r²SCAN gives MnSnCl6 [P312, no. 149] (remark: not the ground state) an elastic constant C44 of 20.07 GPa, a largest spin moment on one atom of 4.412 μB, a Poisson's ratio (Hill average) of 0.281, a longitudinal speed of sound in a polycrystal of 4.328 km/s, a transverse speed of sound in a polycrystal of 2.388 km/s and an elastic Debye temperature of 276.5 K. r²SCAN predicts that Fe2Co2Ga [R-3m, no. 166] has a bulk modulus of 173 GPa. HSE gives Sr3ZnO4 [Amm2] a density of 4.160 g/cm³ and a lattice constant b of 9.384 Å. EV93 predicts that Xe [P63/mmc] (at 1.5 GPa) has a mean electron mass of 0.38 electron masses. r²SCAN predicts that MgIr2CoC [P4/mmm, no. 123] has a bulk modulus of 222 GPa. SCAN+rVV10 gives AlB4P3As2 [R3m, no. 160] a volume of 14 Å³ per atom. r²SCAN gives MgSc2Ir [P4/mmm] an elastic constant C13 of 60.12 GPa, an elastic constant C33 of 73.70 GPa, an elastic constant C44 of 57.02 GPa, a Poisson's ratio (Hill average) of 0.281, a longitudinal speed of sound in a polycrystal of 4.423 km/s and a transverse speed of sound in a polycrystal of 2.442 km/s. GGA-PBEsol predicts that Gd3Si2 [P4/mbm, no. 127] has a lowest optical phonon at the zone centre (negative if imaginary) of 72.31 cm⁻¹. r²SCAN gives AlScGe2O7 [C2, no. 5] a bulk modulus of 164 GPa. HSE gives Sr2CdZnO2Se2 [P3m1] a mean electron mass of 0.22 electron masses. r²SCAN+SOC gives HfZn3Ga3 [R-3m, no. 166] (under biaxial strain of -1.5% in the (0001) plane, other dimensions fixed) a density of states within about 0.2 eV of the Fermi level of 0.243 states/eV per atom, an energy relative to the unstrained cell of 6.467 meV/atom and a mean in-plane stress, positive in tension of -4.078 GPa. r²SCAN predicts that SrMgZnSi2 [I-4] has an energy of formation of -0.4 eV per atom.